S on the O site adjacent to Sc on the Hf site in m-hafnium dioxide (ground-state configuration in each charge state) was studied in r2SCAN (remark: not checked against measurements), where its P_min (q = -1, EF at VBM), lowest principal value of the elastic dipole tensor Pij (P > 0 for expansion) equals -1.8 eV, its middle eigenvalue of the elastic dipole tensor, charge state -1, EF at the valence band maximum (positive for lattice expansion) equals 11.0 eV and its largest principal elastic dipole component, q = -1, Fermi level referenced to and set at the VBM (positive sign for lattice dilation) equals 21.6 eV.
Zr on the Al site adjacent to an interstitial H atom in alpha-aluminium oxide (ground-state configuration in each charge state) was studied in DD-r²SCAN (remark: the supercell may bias an open shell's anisotropy; not checked against measurements), where its P_min (q = -1, EF at VBM), lowest principal value of the elastic dipole tensor Pij (P > 0 for expansion) equals 13.6 eV, its middle eigenvalue of the elastic dipole tensor, charge state -1, EF at the valence band maximum (positive for lattice expansion) equals 34.4 eV and its largest principal elastic dipole component, q = -1, Fermi level referenced to and set at the VBM (positive sign for lattice dilation) equals 35.5 eV.
Au on the Si site in 3C-carborundum (No. 216) (ground-state configuration in each charge state) was studied in HSE06 (remark: the spin is unsure; not checked against measurements), where its P_min (q = -1, EF at VBM), lowest principal value of the elastic dipole tensor Pij (P > 0 for expansion) equals 10.6 eV, its middle eigenvalue of the elastic dipole tensor, charge state -1, EF at the valence band maximum (positive for lattice expansion) equals 10.6 eV and its largest principal elastic dipole component, q = -1, Fermi level referenced to and set at the VBM (positive sign for lattice dilation) equals 18.7 eV.